Simulation summary

With r2SCAN+rVV10, we obtain for ferroelectric orthorhombic (Pca2_1) Hf0.5Zr0.5O2(111) sandwiched between short-circuited Rh(111) electrodes (6 cation planes thick, ordered alloy, fcc Rh strained to fit the film, abrupt single-domain model, polarization counted from cubic fluorite, with 1/2 O added and 1/2 H added for each outermost cation at its top interface, polarized toward the top interface, at the interface that the polarization points toward) (remark: not checked against measurements) an areal number density of film Hf to electrode Rh contacts of 13.3 per nm², a closest Hf(film)···Rh(electrode) contact of 3.21 angstrom, a mean contact distance between the film's hafnium and the electrode's rhodium atoms of 3.53 angstrom, an areal number density of film Zr to electrode Rh contacts of 11.0 per nm², a closest Zr(film)···Rh(electrode) contact of 3.28 angstrom and a mean contact distance between the film's zirconium and the electrode's rhodium atoms of 3.54 angstrom.